Computed values

DFT (r2SCAN) run on PtCuAg2 (space group P4mm) finished: density = 12.91 g/cm³, ⟨dNN⟩ = 2.677 Å, lattice parameter a = 2.836 Å, unit-cell edge length c = 7.586 Å, average of the 12 shortest interatomic distances from the Cu site = 2.706 Å